When an O atom (bonded to 1 In and 2 Ga; 2.99 Å from the defect) at an O vacancy (charge 0; the missing O was bonded to 4 In; nearest metals In at 1.8 Å, In at 2.2 Å, In at 2.3 Å, In at 2.4 Å and Ga at 3.6 Å) in amorphous In-Ga-O with In:Ga = 3:1 is calculated with DFT-r2SCAN (remark: such values missed their lab check; a learned potential made the glass), the quadrupole coupling C_Q of ¹⁷O is 6.05 MHz and the field-gradient asymmetry η is 0.49. We ran LAK on r2SCAN geometries on an O atom (bonded to 1 In, 1 Ga and 1 Zn at 1.85 to 2.15 Å) in amorphous 2:2:1 indium-gallium-zinc oxide (defect-free, quenched sample 4) (remark: such values missed their lab check; a learned potential made the glass) and found that its quadrupole coupling C_Q of ¹⁷O is 3.82 MHz. We ran LAK on r2SCAN geometries on an O atom (bonded to 1 In, 1 Ga and 1 Zn; to 1 In, 1 Ga and 2 Zn without the defect; 2.69 Å from the defect) at interstitial H (charge +1; as a hydroxyl; nearest metals Ga at 2.4 Å, In at 2.7 Å, Zn at 2.9 Å, In at 2.9 Å and Zn at 3.2 Å) in amorphous InGaZnO4 of low density (4.75 g/cm³) (remark: such values missed their lab check; a learned potential made the glass) and found that its quadrupole coupling C_Q of ¹⁷O is -3.53 MHz. When an O atom (bonded to 2 In and 1 Ga; to 2 In, 1 Ga and 1 Zn without the defect; 3.53 Å from the defect) at interstitial H (charge -1; as H on metal; nearest metals In at 1.8 Å, In at 2.2 Å, Ga at 2.9 Å, In at 3.0 Å and Zn at 3.7 Å) in amorphous 3:1:1 indium-gallium-zinc oxide is calculated with HSE06 on r2SCAN geometries (remark: such values missed their lab check; a learned potential made the glass; usually not the lowest form at this charge; includes a lasting rearrangement of the glass), the quadrupole coupling C_Q of ¹⁷O is 4.53 MHz. We ran r2SCAN with semicore states on an O atom (bonded to 2 In and 2 Zn at 1.90 to 2.24 Å) in amorphous 5:1:6 indium-gallium-zinc oxide (defect-free, quenched sample 4) (remark: such values missed their lab check; a learned potential made the glass) and found that its quadrupole coupling C_Q of ¹⁷O is 3.93 MHz. When an O atom (bonded to 3 In and 1 Ga; 3.95 Å from the defect) at interstitial H (charge -1; as a hydroxyl; nearest metals Ga at 2.4 Å, Ga at 2.6 Å, Zn at 2.6 Å, In at 2.7 Å and In at 2.8 Å) in amorphous 5:1:3 indium-gallium-zinc oxide is calculated with LAK on r2SCAN geometries (remark: such values missed their lab check; a learned potential made the glass; it may ionize in a larger cell; metals trap two of the electrons, and in HSE06 such forms are almost never as stable as charge +1; includes a lasting rearrangement of the glass), the quadrupole coupling C_Q of ¹⁷O is 2.11 MHz. We ran DFT-r2SCAN on an O atom (bonded to 1 In, 1 Ga and 1 Zn; 2.71 Å from the defect) at an O vacancy holding two H (charge 0; as two H on metals; the missing O was bonded to 3 In and 1 Zn; nearest metals In at 2.0 Å, In at 2.2 Å, In at 2.3 Å, Zn at 3.1 Å and Ga at 3.6 Å) in amorphous 2:1:1 indium-gallium-zinc oxide (remark: such values missed their lab check; a learned potential made the glass) and found that its quadrupole coupling C_Q of ¹⁷O is 5.62 MHz and its field-gradient asymmetry η is 0.54. We ran DFT-r2SCAN on an O atom (bonded to 1 In and 2 Ga at 1.90 to 2.15 Å) in amorphous In-Ga-O with In:Ga = 1:2 (defect-free, quenched sample 2) (remark: such values missed their lab check; a learned potential made the glass) and found that its quadrupole coupling C_Q of ¹⁷O is 3.23 MHz and its field-gradient asymmetry η is 0.48.